First-principles data

Bi2Se2IBr (Pm), +2.4% uniaxial strain along [001] by r2SCAN+D3(BJ) → strain energy E_s 1.855 meV atom⁻¹, uniaxial normal stress (compression negative) 0.718 GPa
MgZn2Se3 (P3m1) by PBEsol (remark: without LO-TO splitting) → maximum zone-center phonon frequency (no LO-TO splitting) 309 cm-1
Ba3Ti2SnO9 (barium titanium tin oxide) (P-3m1) by PET-OMAD-S (machine-learned potential) → G_Hill 102.7 GPa, E_Hill 254.0 GPa, elastic stiffness constant C11 302.0 GPa, elastic stiffness constant C12 94.20 GPa, elastic stiffness constant C13 87.66 GPa, elastic stiffness constant C33 307.9 GPa
SrAu2O2 (I41/amd) by r2SCAN+D4 → enthalpy of formation -1.24 eV per atom
In3AlO6 (R-3) by HSE06 → enthalpy of formation -1.99 eV per atom
MgSn2Zn2O5 (R3m) by PBEsol → min. optical phonon freq. at Γ (imag. as negative) -40.13 cm-1
PtTlF6 (platinum thallium fluoride) (C2/m) by LDA → mean density of states in a window of roughly ±0.2 eV centred on E_F 0.231 states/eV per atom
ZnSe (zinc selenide) (R3m), on the lattice of ZnS by HSE06 → calculated band gap E_g 3.18 eV [measured: unstrained ZnSe (cubic, F-43m): band gap = 2.8 eV]
In3AlAs2Sb2 (P3m1), at 6 GPa by LDA → mean atomic volume 26.7 Å³/atom
ordered GaAs0.5P0.5 (P-4m2), 4 + 4 superlattice by r²SCAN → density 4.746 g/cm^3, mean nearest-neighbor separation 2.403 angstrom, a 3.931 angstrom, unit cell dimension c 22.22 angstrom, P–neighbour distance averaged over the 4 closest atoms 2.379 angstrom, As–neighbour distance averaged over the 4 closest atoms 2.435 angstrom
TiPdAu (I4mm) by PBEsol → min. optical phonon freq. at Γ (imag. as negative) 136.0 cm-1
Mg6Se5S (P-62m) by LDA (remark: doubtful: it includes the strain energy of another functional's geometry) → enthalpy of formation -1.32 eV per atom
Ba2IrO4 (barium iridium oxide) (I4/mmm), +0.5% biaxial strain in the (110) plane by r²SCAN → mean atomic volume 15.4 Å³/atom
Sn4S2Se5Te (P3m1) by rVV10 → K_0 33 GPa
ordered Ga0.25Al0.75Sb (Pmm2) by r²SCAN → enthalpy of formation -0.26 eV per atom
TaNi intermetallic (P4/nmm), +1.5% biaxial strain in the (001) plane, other dimensions held by r²SCAN → mean density of states in a window of roughly ±0.2 eV centred on E_F 0.523 states/eV per atom, average v_F 4.566 10⁵ m/s, strain energy E_s 9.566 meV atom⁻¹, half-trace of the in-plane stress tensor (compression negative) 6.954 GPa
Cs2MgI4 (cesium magnesium iodide) (I4/mmm) by PBEsol → enthalpy of formation -1.53 eV per atom
InAl4PAs4 (R3m), -0.75% uniaxial strain along [0001] by SevenNet-l3i5 (machine-learned potential) → mean atomic volume 24.0 Å³/atom
YCuAu2 intermetallic (I4/mmm), on the lattice of YPtAu2 by BEEF-vdW → mean density of states in a window of roughly ±0.2 eV centred on E_F 0.519 states/eV per atom, average v_F 5.056 10⁵ m/s
ordered BeTe0.5S0.5 (P2/m) by LDA (VWN) → electron band mass 0.50 m_e
Fe4Ag5 intermetallic (I4/mmm) by r²SCAN → mean density of states in a window of roughly ±0.2 eV centred on E_F 0.454 states/eV per atom, spin polarization near the Fermi level -41.43 %, highest spin moment of any atom 2.956 μB
BaLi2Te2 (I4/mmm) by PBEsol → elastic stiffness constant C13 19.50 GPa, elastic stiffness constant C33 57.84 GPa, elastic stiffness constant C44 15.46 GPa, Poisson's ratio (Hill) 0.262, polycrystalline longitudinal sound velocity 3.410 km/s, transverse elastic wave velocity in the polycrystal 1.936 km/s
Sr3AsP (P3m1) by RPA@r2SCAN (remark: doubtful: it includes the strain energy of another functional's geometry) → mixing energy relative to Sr3P2 and Sr3As2 in the P-3m1 structure 3.894 meV atom⁻¹
ordered Sn0.5Ge0.5Te2 (P-42c) by PET-OMat-S (machine-learned potential) (remark: without LO-TO splitting) → maximum zone-center phonon frequency (no LO-TO splitting) 238 cm-1